r2SCAN gives Pd2AuIn [P42/mmc, no. 131] a formation enthalpy of -0.41 eV per atom.
HSE06 gives Sr2CuF6 [Cmce] (+1% uniaxial strain along [100]) a calculated electronic band gap of 5.52 eV.
PBEsol predicts that Li2AgP [Cmcm] has a volume of 16.2 Å³/atom.
DD-RSH-CAM predicts that ScZrTaO6 [P42nm, no. 102] has a calculated electronic band gap of 5.85 eV.
PET-MAD-S 1.6 (machine-learned potential) predicts that Hf3TiBi2As2 [P3m1, no. 156] has a volume of 21.7 Å³/atom.
PBEsol predicts that Nb7Ge [Pm-3, no. 200] has an electronic DOS in a window of about ±0.2 eV centered on the Fermi energy of 0.877 states/eV per atom, a Voigt–Reuss–Hill shear modulus of 71.23 GPa, a Hill Young's modulus EH of 189.3 GPa, an elastic stiffness coefficient c11 of 283.3 GPa, an elastic stiffness coefficient c12 of 134.6 GPa and an elastic stiffness coefficient c44 of 69.22 GPa.
r2SCAN predicts that BeCuGaS3 [Cc, no. 9] has a formation enthalpy of -0.86 eV per atom.
PET-OMAD-S (machine-learned potential) predicts that Ca3PtPd8 [R-3m] has an elastic stiffness coefficient c44 of 43.57 GPa, a polycrystalline Poisson's ratio ν (Hill average) of 0.326, a longitudinal wave speed cL in a polycrystal of 4.562 km/s, a transverse elastic wave velocity in the polycrystal of 2.320 km/s and a Debye temperature from elastic constants of 296.1 K.
PBEsol predicts that ordered Ge0.875Si0.125 [P-4m2, no. 115] ((001) in-plane biaxial strain of -1.6%) has an E_strained − E_unstrained of 4.831 meV atom⁻¹ and a mean in-plane stress σ∥ (positive = tensile) of -2.210 GPa.
r2SCAN gives Ta2W3C2N3 [Amm2] (-1.5% biaxial strain in the (010) plane) a volume of 10.3 Å³/atom.
PET-OMat-S (machine-learned potential) gives Na3CaYSe4 [P-43m] a longitudinal wave speed cL in a polycrystal of 3.919 km/s, a transverse elastic wave velocity in the polycrystal of 1.773 km/s and a Debye temperature from elastic constants of 188.7 K.
HSE06 gives Fe3As [Pm-3m] a magnetization M of 2.28 Bohr magnetons per atom.
rMS-RPBEl predicts that MnRh2In [P4/mmm, no. 123] has an electronic DOS in a window of about ±0.2 eV centered on the Fermi energy of 0.639 states/eV per atom, an average vF of 2.871 10⁵ m/s, a near-EF spin polarization of 63.54 % and a maximum spin magnetic moment on a single atom of 3.901 Bohr magnetons.
r2SCAN+SOC predicts that Zr4Ti2MoBi [Amm2, no. 38] has an electronic DOS in a window of about ±0.2 eV centered on the Fermi energy of 0.755 states/eV per atom.
optB88-vdW predicts that GeCO4 [I-4, no. 82] (remark: without LO-TO splitting) has an ω_max(Γ) of 951 1/cm.
LDA predicts that Li3MgIn4 [P-4m2, no. 115] has a calculated electronic band gap of 0.00 eV.